compound  space group  case  method  remark  result
GeSi2O6  C2  +2% uniaxial strain along [001], other dimensions held  rigid-ion Morse (force field)  -  energy relative to the unstrained cell 1.268 meV/atom; uniaxial stress, positive in tension 1.458 GPa
LaGe2TaO8  I-4m2  -  PBE  -  bulk modulus 165 GPa
tetragonal CuMnAs  -  (001) in-plane biaxial strain of +3%  MACE-MPA-0 (machine-learned potential)  -  volume 15 Å³/atom
orthorhombic W3MoO12  No. 25  under uniaxial strain of +1.5% in the [010] direction  HSE06  -  calculated smallest direct gap 1.445 eV
orthorhombic AuCdPb8  No. 21  -  r²SCAN  doubtful  density of states within about 0.2 eV of the Fermi level 0.369 states/eV per atom
hexagonal Ti3Ge2Si  No. 194  -  PBE  -  formation energy -0.4 eV/atom
tetragonal Cu3MnSb2  No. 99  -  PW91  -  density of states within about 0.2 eV of the Fermi level 0.396 states/eV per atom; spin polarisation near the Fermi level -15.57 %; largest spin moment on one atom 3.492 μB
ZrMoN2  P-6m2  -  PBEsol  -  density 7.122 g/cm³; mean distance to the nearest neighbour 2.093 Å; lattice constant a 3.625 Å; lattice constant c 4.409 Å; mean distance from the Zr site to its 5 nearest neighbours 2.138 Å